Computed values

According to r2SCAN+rVV10 and r2SCAN, GeO in No. 29 has a longitudinal piezoelectric e constant maximised over direction of 0.40 C/m2, a highest longitudinal piezoelectric charge constant d of 5.3 pC/N, a largest shear piezoelectric strain coefficient of 9.2 pC/N, a magnitude of the hydrostatic piezoelectric strain constant of 2.9 pC/N, a largest longitudinal open-circuit electric field per unit uniaxial stress of 52.1 mV m/N and a square of the maximum thickness-mode electromechanical coupling factor of 2.0 %.
According to r2SCAN meta-GGA, RhNbO4 in No. 109 has a longitudinal piezoelectric e constant maximised over direction of 0.79 C/m2, a highest longitudinal piezoelectric charge constant d of 5.2 pC/N, a largest shear piezoelectric strain coefficient of 14.3 pC/N, a magnitude of the hydrostatic piezoelectric strain constant of 1.6 pC/N, a largest longitudinal open-circuit electric field per unit uniaxial stress of 14.1 mV m/N and a square of the maximum thickness-mode electromechanical coupling factor of 0.8 %.
According to r2SCAN+rVV10 and r2SCAN, ordered MgTe0.2Se0.8 in No. 156 has a longitudinal piezoelectric e constant maximised over direction of 0.47 C/m2, a highest longitudinal piezoelectric charge constant d of 11.3 pC/N, a largest shear piezoelectric strain coefficient of 15.4 pC/N, a magnitude of the hydrostatic piezoelectric strain constant of 1.1 pC/N, a largest longitudinal open-circuit electric field per unit uniaxial stress of 157 mV m/N and a square of the maximum thickness-mode electromechanical coupling factor of 4.6 %.
According to r2SCAN+rVV10 and r2SCAN, Ag2CdSiTe2Se2 in No. 42 has a longitudinal piezoelectric e constant maximised over direction of 0.20 C/m2, a highest longitudinal piezoelectric charge constant d of 5.0 pC/N, a largest shear piezoelectric strain coefficient of 9.3 pC/N, a magnitude of the hydrostatic piezoelectric strain constant of 0.6 pC/N, a largest longitudinal open-circuit electric field per unit uniaxial stress of 49.2 mV m/N and a square of the maximum thickness-mode electromechanical coupling factor of 0.5 %.
At the r2SCAN meta-GGA level, PrBS3 in No. 33 shows a longitudinal piezoelectric e constant maximised over direction of 0.34 C/m2, a highest longitudinal piezoelectric charge constant d of 5.3 pC/N, a largest shear piezoelectric strain coefficient of 9.8 pC/N, a magnitude of the hydrostatic piezoelectric strain constant of 2.2 pC/N, a largest longitudinal open-circuit electric field per unit uniaxial stress of 49.8 mV m/N and a square of the maximum thickness-mode electromechanical coupling factor of 1.3 %.
At the r2SCAN+U and HSE06 level, Ba3Mo2O8 in C2 shows a longitudinal piezoelectric e constant maximised over direction of 1.26 C/m2, a highest longitudinal piezoelectric charge constant d of 29.2 pC/N, a magnitude of the hydrostatic piezoelectric strain constant of 15.7 pC/N, a largest longitudinal open-circuit electric field per unit uniaxial stress of 137 mV m/N, a square of the maximum thickness-mode electromechanical coupling factor of 9.9 % and a largest effective e31 of a substrate-clamped film of 1.02 C/m2.
At the r2SCAN meta-GGA level, CuBe2GaSe4 in No. 121 shows a longitudinal piezoelectric e constant maximised over direction of 0.18 C/m2, a highest longitudinal piezoelectric charge constant d of 1.7 pC/N, a largest shear piezoelectric strain coefficient of 3.4 pC/N, a magnitude of the hydrostatic piezoelectric strain constant of 0.0 pC/N, a largest longitudinal open-circuit electric field per unit uniaxial stress of 20.3 mV m/N and a square of the maximum thickness-mode electromechanical coupling factor of 0.3 %.
According to r2SCAN meta-GGA, Be2SeS in P-4m2 has a longitudinal piezoelectric e constant maximised over direction of 0.30 C/m2, a highest longitudinal piezoelectric charge constant d of 1.9 pC/N, a largest shear piezoelectric strain coefficient of 3.3 pC/N, a magnitude of the hydrostatic piezoelectric strain constant of 0.0 pC/N, a largest longitudinal open-circuit electric field per unit uniaxial stress of 29.2 mV m/N and a square of the maximum thickness-mode electromechanical coupling factor of 0.7 %.
At the r2SCAN+rVV10 and r2SCAN level, CuInGa4Se8 in No. 111 shows a longitudinal piezoelectric e constant maximised over direction of 0.13 C/m2, a highest longitudinal piezoelectric charge constant d of 1.9 pC/N, a largest shear piezoelectric strain coefficient of 4.0 pC/N, a magnitude of the hydrostatic piezoelectric strain constant of 0.0 pC/N, a largest longitudinal open-circuit electric field per unit uniaxial stress of 19.3 mV m/N and a square of the maximum thickness-mode electromechanical coupling factor of 0.2 %.
At the r2SCAN+rVV10 and r2SCAN level, Ba2Se3S in P1 shows a longitudinal piezoelectric e constant maximised over direction of 0.13 C/m2, a highest longitudinal piezoelectric charge constant d of 3.2 pC/N, a largest shear piezoelectric strain coefficient of 5.5 pC/N, a magnitude of the hydrostatic piezoelectric strain constant of 1.0 pC/N, a largest longitudinal open-circuit electric field per unit uniaxial stress of 36.1 mV m/N and a square of the maximum thickness-mode electromechanical coupling factor of 0.3 %.
According to r2SCAN+rVV10 and r2SCAN, Ga2Te2Se in No. 9 has a longitudinal piezoelectric e constant maximised over direction of 0.27 C/m2, a highest longitudinal piezoelectric charge constant d of 4.9 pC/N, a largest shear piezoelectric strain coefficient of 8.2 pC/N, a magnitude of the hydrostatic piezoelectric strain constant of 4.4 pC/N, a largest longitudinal open-circuit electric field per unit uniaxial stress of 40.9 mV m/N and a square of the maximum thickness-mode electromechanical coupling factor of 0.8 %.
At the r2SCAN meta-GGA level, InNb3(PO4)6 in No. 146 shows a longitudinal piezoelectric e constant maximised over direction of 0.19 C/m2, a highest longitudinal piezoelectric charge constant d of 1.9 pC/N, a largest shear piezoelectric strain coefficient of 3.5 pC/N, a magnitude of the hydrostatic piezoelectric strain constant of 1.7 pC/N, a largest longitudinal open-circuit electric field per unit uniaxial stress of 19.9 mV m/N and a square of the maximum thickness-mode electromechanical coupling factor of 0.3 %.